## Al$_{2}$O$_{3}$/Al$_{0.25}$Ga$_{0.75}$N(0001) interface, Al atom (bonded to 2 O at 1.79 to 1.94 Å and 2 N at 1.87 to 1.89 Å; 2.0 Å from the defect's centre; 0.8 Å into the Al0.25Ga0.75N from the interface at the Ga face (0001) of Al0.25Ga0.75N) at an N vacancy (charge +3; 1.5 Å into the Al0.25Ga0.75N from the interface at the Ga face (0001) of Al0.25Ga0.75N) in a stack
PBEsol ΔSCF on HSE06 geometries results
remark: atoms' shifts narrowly missed their lab check; one small model of the interface; the glass has partly ordered; includes a wider rearrangement of the stack; atoms move off their sites; the frozen core made Al's shifts 12% off in test molecules
final-state term of ΔE$_{B}$(Al 2p) relative to the same atom in the defect-free model: 0.05 eV

## amorphous Al2O3 on amorphous SiO2, Al atom (bonded to 4 O at 1.70 to 1.80 Å; 2.3 Å from the defect's centre; at the interface) at interstitial H (charge +1; 1.5 Å into the amorphous SiO2 from the interface) in a stack
PBEsol ΔSCF on HSE06 geometries results
remark: atoms' shifts narrowly missed their lab check; one small model of the interface; includes a wider rearrangement of the stack; the frozen core made Al's shifts 12% off in test molecules
final-state term in ΔE$_{B}$(Al 2p), taking the interior mean of the defect-free amorphous Al$_{2}$O$_{3}$ as zero: 0.27 eV